| Formula | System | Functional | Remark | Transition level above valence band of Si0.75Ge0.25 (+2/+1) [eV] |
|---|---|---|---|---|
| S on Si's site near the interface of SiO2 on Si0.75Ge0.25(001) strained to Si | 3.9 Å into the Si0.75Ge0.25 from interface 1 | TASK | one site in one model; one charge is only metastable; the same calculation in HSE06 missed its lab check | -0.42 |